First-principles data

Compound; System; Method; Remark; Initial-state Bader charge of Ta (no core hole) [e]; Ta Bader charge (core-hole state, incl. hole charge) [e]
bare cubic TaN(100), distorted; "surface Ta atom (bonded to 5 N, and to O of the adsorbate; 0.6 Å below the adsorbate-free surface's top heavy atom) beside intact adsorbed SiMe3(OMe), coverage 0.65 per nm²"; r²SCAN on r²SCAN+rVV10 geometries; "the thin slab distorts; the surface is metastable, as it has a lower form; at best metastable, as a reacted form is lower"; 1.92; 1.42